Formula, System, Functional, Remark, Result
Ru(0001) (clean surface), "reaction Ru(tmm)(CO)3 → C7H5O3Ru* + H* (by C-H scission; Ru(tmm)(CO)3 = tricarbonyl(trimethylenemethane)ruthenium) at a full inhibitor layer of 1,2,4-triazole (bound by triazole → C2H3N3*; 3.8 per nm²), 1.57 nm² cell, gas at 10 Pa", transition-state theory on rev-vdW-DF2//r²SCAN+rVV10, not checked against measurements; with estimated vibrations, "Arrhenius activation energy of the reaction from the adsorbed state at 250 °C 1.11 eV; log10 of the surface reaction rate constant relative to the adsorbed state, k in s⁻¹, T = 250 °C 1.7; log10 of the reverse rate constant in s⁻¹ at 250 °C 6.2; log10 of the reactive sticking probability at 250 °C -11.4"
"amorphous Si3N4, surface groups: 4.3 NH2/nm² + 4.3 NH/nm²", "reaction N-H* + MoO2(acac)2 → N-MoO2(acac)* + Hacac (MoO2(acac)2 = bis(acetylacetonato)dioxomolybdenum) at a full inhibitor layer of acetylacetone (enol) (bound by Hacac + NH2* → C5H7O2* + NH3; 3.4 per nm²), less one molecule per cell,, 1.16 nm² cell, gas at 10 Pa", transition-state theory on HSE06-D3(BJ)//r²SCAN+rVV10, not checked against measurements; crowded by its periodic images; its edge-sharing tetrahedra may be unusually reactive; one patch of a glass that a learned potential made; the slab has a lower form; with estimated vibrations, "Arrhenius activation energy of the reaction from the adsorbed state at 250 °C 2.18 eV; log10 of the surface reaction rate constant relative to the adsorbed state, k in s⁻¹, T = 250 °C -9.4"
amorphous SiO2 surface with an OH density of 4.1 nm⁻², "reaction O-H* + Ru(tmm)(CO)3 → O-Ru(CO)3(tmm·H)* (Ru(tmm)(CO)3 = tricarbonyl(trimethylenemethane)ruthenium) at a full inhibitor layer of acetic acid (bound by AcOH + OH* → C2H3O2* + H2O; 3.4 per nm²), less one molecule per cell,, 1.45 nm² cell, gas at 10 Pa", transition-state theory on HSE06-D3(BJ)//r²SCAN+rVV10, not checked against measurements; one patch of a glass that a learned potential made; the slab has a lower form; with estimated vibrations, "Arrhenius activation energy of the reaction from the adsorbed state at 250 °C 1.33 eV; log10 of the surface reaction rate constant relative to the adsorbed state, k in s⁻¹, T = 250 °C -0.3; log10 of the reverse rate constant in s⁻¹ at 250 °C 3.0; log10 of the forward turnover frequency in s⁻¹ at 250 °C, neglecting the reverse reaction -8.6"
"Cu native-oxide surrogate, Cu2O(100) with 5.6 bridging OH per square nanometer", "reaction C2H3O2* + H2 → AcOH + H* at a full inhibitor layer of acetic acid (bound by AcOH + OH* → C2H3O2* + H2O; 5.6 per nm²), 1.43 nm² cell, gas at 10 Pa", transition-state theory on rev-vdW-DF2//r²SCAN+rVV10, r2SCAN+rVV10 missed its lab check on layers' densities and losses; a lower path may exist; the reference surface relaxed to a lower form, "Arrhenius activation energy of the reaction from the adsorbed state at 250 °C 0.82 eV; log10 of the surface reaction rate constant relative to the adsorbed state, k in s⁻¹, T = 250 °C 2.4; log10 of the reverse rate constant in s⁻¹ at 250 °C 12.3; log10 of the reactive sticking probability at 250 °C -11.1"
amorphous HfO2 with 6.7 OH per nm², "reaction Hf(NMe2)4 → HfC8H24N4(H)* (in which the surface's O-H bond parts, with what it took from the surface in brackets; Hf(NMe2)4 = tetrakis(dimethylamido)hafnium) at a full inhibitor layer of butylamine (bound by BuNH2 + OH* → C4H10N* + H2O; 4.2 per nm²), 1.19 nm² cell, gas at 10 Pa", transition-state theory on HSE06-D3(BJ)//r²SCAN+rVV10, not checked against measurements; an unconfirmed saddle; one patch of a glass that a learned potential made; with estimated vibrations, "Arrhenius activation energy of the reaction from the adsorbed state at 250 °C 1.04 eV; log10 of the surface reaction rate constant relative to the adsorbed state, k in s⁻¹, T = 250 °C -0.1; log10 of the forward turnover frequency in s⁻¹ at 250 °C, neglecting the reverse reaction -12.0"
OH-terminated a-WO3 (4.1 OH/nm²) as a model for tungsten native oxide, "reaction O-H* + HfCl4 → O-HfCl3* + HCl at a full inhibitor layer of (dimethylamino)trimethylsilane (bound by SiMe3(NMe2) + H* → SiC3H9* + C2H7N; 2.7 per nm²), 1.46 nm² cell, gas at 10 Pa", transition-state theory on HSE06-D3(BJ)//r²SCAN+rVV10, "not checked against measurements; from a constrained structure, not a true saddle; one patch of a glass that a learned potential made; the true top may be higher; with estimated vibrations", "Arrhenius activation energy of the reaction from the adsorbed state at 250 °C 1.81 eV; log10 of the surface reaction rate constant relative to the adsorbed state, k in s⁻¹, T = 250 °C -5.7; log10 of the reactive sticking probability at 250 °C -17.9"
amorphous TiO2 surface with an OH density of 4.1 nm⁻², "reaction [C4H11O3P]* + Ru(tmm)(CO)3 → [C4H11O3P]Ru(tmm)(CO)2* + CO (Ru(tmm)(CO)3 = tricarbonyl(trimethylenemethane)ruthenium) at a full inhibitor layer of butylphosphonic acid (bound by BuPO3H2 + OH* → PC4H10O3* + H2O; 3.4 per nm²), 1.46 nm² cell, gas at 10 Pa", transition-state theory on ωB97M-V//r²SCAN+rVV10, not checked against measurements; an unconfirmed saddle; one patch of a glass that a learned potential made; with estimated vibrations, "Arrhenius activation energy of the reaction from the adsorbed state at 250 °C 1.61 eV; log10 of the surface reaction rate constant relative to the adsorbed state, k in s⁻¹, T = 250 °C -2.7; log10 of the reverse rate constant in s⁻¹ at 250 °C 8.4; log10 of the reactive sticking probability at 250 °C -13.7"
bare Cu(111), "reaction [C4H10N]* + HfCl4 → Cl* + [C4H10N]HfCl3 at a full inhibitor layer of butylamine (bound by BuNH2 → C4H10N* + ½ H2; 6.1 per nm²), less one molecule per cell,, 1.48 nm² cell, gas at 10 Pa", transition-state theory on optB88-vdW//r²SCAN+rVV10, "not checked against measurements; from a constrained structure, not a true saddle; the top may be a constrained point on the way into the layer; with estimated vibrations", "Arrhenius activation energy of the reaction from the adsorbed state at 250 °C 1.08 eV; log10 of the surface reaction rate constant relative to the adsorbed state, k in s⁻¹, T = 250 °C 2.4; log10 of the reverse rate constant in s⁻¹ at 250 °C -2.6; log10 of the reactive sticking probability at 250 °C -8.8"
"Si0.5Ge0.5(100)-(2×1), with one H on each dimer atom", "reaction Ge-H* + PCl3 → Ge-Cl* + PHCl2, 1.22 nm² cell, gas at 10 Pa", transition-state theory on HSE06-D3(BJ)//r²SCAN+rVV10, r2SCAN+rVV10 missed its lab check on sticking probabilities; a lower path may exist; one random arrangement of the alloy, "Arrhenius activation energy of the reaction from the adsorbed state at 250 °C 1.28 eV; log10 of the surface reaction rate constant relative to the adsorbed state, k in s⁻¹, T = 250 °C -0.3; log10 of the reverse rate constant in s⁻¹ at 250 °C -4.0; log10 of the reactive sticking probability at 250 °C -12.5"
"hydroxylated monoclinic ZrO2(-111), with 4.5 bridging OH per nm², carrying the product of Mo(CO)6 → Mo(CO)5* + CO", "reaction Mo(CO)5* + H2 → Mo(CO)5(H2) (which leaves the surface), 1.33 nm² cell, gas at 10 Pa", transition-state theory on rev-vdW-DF2//r²SCAN+rVV10, not checked against measurements, "Arrhenius activation energy of the reaction from the adsorbed state at 250 °C 0.94 eV; log10 of the surface reaction rate constant relative to the adsorbed state, k in s⁻¹, T = 250 °C 3.4; log10 of the reverse rate constant in s⁻¹ at 250 °C 10.1; log10 of the reactive sticking probability at 250 °C -10.1"
W(110) (clean surface), "reaction Ru(EtCp)(NC4H4) → C11H12NRu* + H* (by C-H scission; Ru(EtCp)(NC4H4) = (ethylcyclopentadienyl)(pyrrolyl)ruthenium), 1.13 nm² cell, gas at 10 Pa", transition-state theory on optB88-vdW//r²SCAN+rVV10, r2SCAN+rVV10 missed its lab check on sticking probabilities; crowded by its periodic images; the adsorbed molecule has a nearly broken bond; with estimated vibrations, "Arrhenius activation energy of the reaction from the adsorbed state at 250 °C 1.21 eV; log10 of the surface reaction rate constant relative to the adsorbed state, k in s⁻¹, T = 250 °C 1.4"
amorphous InGaZnO4 surface with an OH density of 6.9 nm⁻², "reaction O-H* + Ru(tmm)(CO)3 → O-Ru(CO)3(tmm·H)* (Ru(tmm)(CO)3 = tricarbonyl(trimethylenemethane)ruthenium), 1.16 nm² cell, gas at 10 Pa", transition-state theory on rev-vdW-DF2//r²SCAN+rVV10, this method missed its lab check on sticking probabilities; a lower path may exist; one patch of a glass that a learned potential made; the saddle may be that of another motion; the slab has a lower form, "Arrhenius activation energy of the reaction from the adsorbed state at 250 °C 1.08 eV; log10 of the surface reaction rate constant relative to the adsorbed state, k in s⁻¹, T = 250 °C 2.1; log10 of the reverse rate constant in s⁻¹ at 250 °C 4.1; log10 of the forward turnover frequency in s⁻¹ at 250 °C, neglecting the reverse reaction -5.1"
Mo(110) (clean surface), "reaction Mo(NtBu)2(NMe2)2 → Mo(NtBu)2(NMe2)* + NMe2* (Mo(NtBu)2(NMe2)2 = bis(tert-butylimido)bis(dimethylamido)molybdenum) at a full inhibitor layer of 3-hexyne (bound by hexyne → C6H9* + ½ H2; 3.3 per nm²), less one molecule per cell,, 1.54 nm² cell, gas at 10 Pa", transition-state theory on r²SCAN+rVV10, "not checked against measurements; from a constrained structure, not a true saddle; with estimated vibrations", "Arrhenius activation energy of the reaction from the adsorbed state at 250 °C 2.53 eV; log10 of the pre-exponential factor for the reaction from the adsorbed state in s⁻¹ at 250 °C 8.5; log10 of the surface reaction rate constant relative to the adsorbed state, k in s⁻¹, T = 250 °C -15.9; log10 of the reactive sticking probability at 250 °C -27.7"
amorphous Al2O3 surface with an OH density of 7.2 nm⁻², "reaction O-H* + MoOF4 → O-MoOF3* + HF at a full inhibitor layer of bis(dimethylamino)dimethylsilane (bound by SiMe2(NMe2)2 + H* → SiC4H12N* + C2H7N; 1.8 per nm²), 1.11 nm² cell, gas at 10 Pa", transition-state theory on HSE06-D3(BJ)//r²SCAN+rVV10, not checked against measurements; a higher saddle may lie on the way; one patch of a glass that a learned potential made; the slab has a lower form; with estimated vibrations, "Arrhenius activation energy of the reaction from the adsorbed state at 400 °C 0.54 eV; log10 of the surface reaction rate constant relative to the adsorbed state, k in s⁻¹, T = 400 °C 9.2; log10 of the reverse rate constant in s⁻¹ at 400 °C 8.5; log10 of the reactive sticking probability at 400 °C 0.0"
"amorphous MoO3, OH coverage 4.1 nm⁻² (native MoOx model)", "reaction O-H* + HfCpCl3 → O-Hf(C5H5)Cl2* + HCl (HfCpCl3 = trichloro(cyclopentadienyl)hafnium), 1.46 nm² cell, gas at 10 Pa", transition-state theory on r²SCAN+rVV10, this method missed its lab check on sticking probabilities; one patch of a glass that a learned potential made, "Arrhenius activation energy of the reaction from the adsorbed state at 250 °C 0.52 eV; log10 of the pre-exponential factor for the reaction from the adsorbed state in s⁻¹ at 250 °C 12.4; log10 of the surface reaction rate constant relative to the adsorbed state, k in s⁻¹, T = 250 °C 7.3; log10 of the reverse rate constant in s⁻¹ at 250 °C 12.1; log10 of the reactive sticking probability at 250 °C -2.5"
adsorbate-free (010) face of NiSi (Miller indices referred to the Pnma cell with b shortest), "reaction Ru(tmm)(CO)3 → Ru(tmm)(CO)2* + CO* (Ru(tmm)(CO)3 = tricarbonyl(trimethylenemethane)ruthenium) at a full inhibitor layer of (dimethylamino)trimethylsilane (bound by SiMe3(NMe2) → SiC5H14N* + ½ H2; 0.9 per nm²), 1.13 nm² cell, gas at 10 Pa", transition-state theory on r²SCAN+rVV10, not checked against measurements; the slab has a lower form; with estimated vibrations, "Arrhenius activation energy of the reaction from the adsorbed state at 250 °C 0.29 eV; log10 of the pre-exponential factor for the reaction from the adsorbed state in s⁻¹ at 250 °C 13.1; log10 of the surface reaction rate constant relative to the adsorbed state, k in s⁻¹, T = 250 °C 10.3; log10 of the reverse rate constant in s⁻¹ at 250 °C 3.2; log10 of the forward turnover frequency in s⁻¹ at 250 °C, neglecting the reverse reaction 4.2"
bare Pt(111), "reaction HfI4 → HfI3* + I*, 1.07 nm² cell, gas at 10 Pa", transition-state theory on optB88-vdW//r²SCAN+rVV10, r2SCAN+rVV10 missed its lab check on sticking probabilities; its electronic state is in doubt, "Arrhenius activation energy of the reaction from the adsorbed state at 250 °C 0.07 eV; log10 of the surface reaction rate constant relative to the adsorbed state, k in s⁻¹, T = 250 °C 11.4; log10 of the reverse rate constant in s⁻¹ at 250 °C 9.2; log10 of the forward turnover frequency in s⁻¹ at 250 °C, neglecting the reverse reaction 3.9"
bare Co(0001), "reaction Mo(C6H6)2 → C12H11Mo* + H* (by C-H scission), 0.84 nm² cell, gas at 10 Pa", transition-state theory on optB88-vdW//r²SCAN+rVV10, r2SCAN+rVV10 missed its lab check on sticking probabilities; a higher saddle may lie on the way; crowded by its periodic images; the adsorbed molecule has a nearly broken bond, "Arrhenius activation energy of the reaction from the adsorbed state at 250 °C 0.86 eV; log10 of the surface reaction rate constant relative to the adsorbed state, k in s⁻¹, T = 250 °C 4.2"
bare TiN(100), "reaction PhCOOH → C7H5O2* + H* (by O-H scission, with the H going to the surface's N; PhCOOH = benzoic acid), 1.16 nm² cell, gas at 10 Pa", transition-state theory on optB88-vdW//r²SCAN+rVV10, r2SCAN+rVV10 missed its lab check on sticking probabilities; a structure isn't fully relaxed; the path was followed in a higher electronic state, "Arrhenius activation energy of the reaction from the adsorbed state at 250 °C 0.14 eV; log10 of the surface reaction rate constant relative to the adsorbed state, k in s⁻¹, T = 250 °C 11.5; log10 of the reverse rate constant in s⁻¹ at 250 °C 7.9; log10 of the forward turnover frequency in s⁻¹ at 250 °C, neglecting the reverse reaction 4.3"